compound	case	theory	remark	result
low-k organosilicate glass (SiCOH) with a 2:3 CH3:Si ratio (Si₂₇C₁₈O₄₅H₅₄ supercell)	one CH4 molecule, static, min.-energy site, 1 cell, d(center–nearest atom) = 1.04 Å in pristine glass, min. contact d(H···H) = 2.46 Å	r2SCAN+rVV10	the glass is a bond-switching model	rigid-host harmonic ω_max of the guest 3140 cm⁻¹; harmonic wavenumber ν̃ of the 2nd highest guest mode in a rigid glass matrix 3130 cm⁻¹; rigid-host harmonic frequency ω of guest mode 3 (in descending order of frequency) 3120 cm⁻¹; guest harm. vib. freq. (4th highest, glass fixed) 3010 cm⁻¹; guest harm. vib. freq. (5th highest, glass fixed) 1550 cm⁻¹; guest harm. vib. freq. (6th highest, glass fixed) 1550 cm⁻¹
a-SiO₂ (normal density, bond-switching model)	one H2O molecule, guest stationary in the most stable position of one cell, its centre 2.32 Å from the nearest atom of the empty glass, nearest guest–host pair H–O at 1.85 Å	r2SCAN+rVV10	the glass is a bond-switching model	guest harm. vib. freq. (7th highest, glass fixed) 330 cm⁻¹; guest harm. vib. freq. (8th highest, glass fixed) 270 cm⁻¹; guest harm. vib. freq. (9th highest, glass fixed) 220 cm⁻¹
amorphous silicon oxycarbide with 9% C and no H (modelled as Si42C10O64)	one N2 molecule, at one cell's bottleneck, in a ring of 9 Si and 9 O atoms, centred 2.44 Å from the nearest atom of the undisturbed glass, closest contact N to O 2.56 Å, at the transition state	r2SCAN+rVV10	the glass is a bond-switching model; for the intact gas, which may also react with the glass	rigid-host harmonic ω_max of the guest 2500 cm⁻¹; harmonic wavenumber ν̃ of the 2nd highest guest mode in a rigid glass matrix 240 cm⁻¹; rigid-host harmonic frequency ω of guest mode 3 (in descending order of frequency) 190 cm⁻¹; guest harm. vib. freq. (4th highest, glass fixed) 170 cm⁻¹; guest harm. vib. freq. (5th highest, glass fixed) 140 cm⁻¹
hydrogenated a-SiC containing 42 atom % H (Si₄₀C₄₄H₆₀ supercell)	one H2O molecule, static, min.-energy site, 1 cell, d(center–nearest atom) = 2.52 Å in pristine glass, min. contact d(H···H) = 1.72 Å	r2SCAN+rVV10	the glass is a bond-switching model	rigid-host harmonic ω_max of the guest 3770 cm⁻¹; harmonic wavenumber ν̃ of the 2nd highest guest mode in a rigid glass matrix 3670 cm⁻¹; rigid-host harmonic frequency ω of guest mode 3 (in descending order of frequency) 1580 cm⁻¹; guest harm. vib. freq. (4th highest, glass fixed) 350 cm⁻¹; guest harm. vib. freq. (5th highest, glass fixed) 320 cm⁻¹; guest harm. vib. freq. (6th highest, glass fixed) 220 cm⁻¹
organosilicate glass (SiCOH) with CH3/Si = 1/3 (Si₃₀C₁₀O₅₅H₃₀ model)	one Xe atom, guest stationary in the most stable position of one cell, its centre 3.11 Å from the nearest atom of the empty glass, nearest guest–host pair Xe–H at 3.24 Å	r2SCAN+rVV10	the glass is a bond-switching model	rigid-host harmonic ω_max of the guest 30 cm⁻¹; harmonic wavenumber ν̃ of the 2nd highest guest mode in a rigid glass matrix 30 cm⁻¹; rigid-host harmonic frequency ω of guest mode 3 (in descending order of frequency) 20 cm⁻¹
hydrogenated amorphous silicon carbon nitride (SiCN:H) with 39 at.% H (model composition Si₃₆N₂₂C₂₈H₅₄)	one NO molecule, TS at the diffusion bottleneck of one supercell, ring containing 12 Si, 5 C and 7 N, centred 1.37 Å from the nearest atom of the undistorted network, closest approach O···H 2.02 Å	r2SCAN+rVV10	the glass is a bond-switching model; the search can miss sites where the gas takes an electron or reacts; the top is approximate, as no saddle converged	rigid-host harmonic ω_max of the guest 1910 cm⁻¹; harmonic wavenumber ν̃ of the 2nd highest guest mode in a rigid glass matrix 270 cm⁻¹; rigid-host harmonic frequency ω of guest mode 3 (in descending order of frequency) 240 cm⁻¹; guest harm. vib. freq. (4th highest, glass fixed) 220 cm⁻¹; guest harm. vib. freq. (5th highest, glass fixed) 200 cm⁻¹